## ScIn2Te4 in No. 65
r2SCAN results
bulk modulus: 37 GPa